| crystal | space group | case | theory | remark | result |
|---|---|---|---|---|---|
| RbFe3Te3 | P21/m | double counting: fixed, bands: r2scan, kelvin: 600 | r²SCAN+DMFT at 600 K with a fixed double counting, paramagnetic, with an assumed rate for phonons | - | ρ(T = 600 K) calculated within DMFT 514 μΩ cm; Seebeck coefficient S of the paramagnetic phase at T = 600 K from DMFT -6 uV/K |
| CdZnO2 | P3m1, #156 | - | derived from AMSET without the carriers' screening of phonons (r²SCAN's bands fitted to HSE06's, with spin-orbit coupling), and from the phonons' Boltzmann equation (r²SCAN) | - | ZT_max (p-type, T = 600 K, κph scaled from 300 K) 0.090 |
| TmBO3 | C2/c, #15 | (31-1)-oriented surface | r2SCAN | - | surface energy per unit area 1.00 J/m^2 |
| Sn6As7P | C2, #5 | - | r²SCAN+rVV10 | - | crystallographic density Dx 5.53 g cm⁻³; ΔE vs. competing phases 26 meV/atom; cohesive energy (E_coh) 3.33 eV per atom |
| Zn4InO5(NO3) | P2_1, #4 | - | r²SCAN+rVV10 | - | crystallographic density Dx 5.12 g cm⁻³; ΔE vs. competing phases 120 meV/atom; cohesive energy (E_coh) 3.90 eV per atom |
| Sr2PtInGaAs3 | P3m1, #156 | - | r2SCAN | - | magnetic moment 0.00 Bohr magnetons per atom |
| SrCdO2 | Fd-3m, #227 | - | DD-r²SCANH with spin-orbit coupling | - | DD-r²SCANH direct–fundamental gap difference Eg,dir − Eg 0.51 eV |
| MgCdZnAs2 | I4_1/acd, #142 | - | r2SCAN | - | formation enthalpy -0.39 eV per atom |
| Ca2PbSiO4I2 | P-1 | - | r²SCAN+rVV10 | - | average volume per atom 21.5 Å^3/atom |
| Ta4C3 | C2/m, #12 | spin-orbit: if heavy | Ziman's formula (on r²SCAN's electron-phonon coupling, with PBEsol's spin-orbit correction) | - | (1/ρ)(dρ/dT) of the phonon-limited resistivity at 300 K in r2SCAN with any SOC correction 0.416 % per K |
| Cs2Nd2(SeO3)(TeO3)I4 | Pm, #6 | - | HSE06 | 4f moments left out | magnetic moment 0.00 Bohr magnetons per atom |
| Ge2Se3 | R-3m, #166 | - | vdW-DF3-opt2 | - | magnetic moment 0.00 Bohr magnetons per atom |
| pyrite-type ZnSe2 | - | - | r2SCAN | - | formation enthalpy -0.43 eV per atom |
| Hg2WO4 | C2/c | (22-1) surface | r²SCAN+U | - | surface energy per unit area 0.31 J/m^2 |
| Pb3Cd2O8 | P63mc | temperature: 900, bands: hse06, carriers: electrons, doping: 19 | r²SCAN's bands fitted to HSE06's (with spin-orbit coupling) | - | band gap used in the calculation (HSE06 with spin-orbit coupling) 1.24 eV |
| C14H24 | C2/m, #12 | (11-1)-oriented surface | r²SCAN+rVV10 | - | surface energy per unit area 0.07 J/m^2 |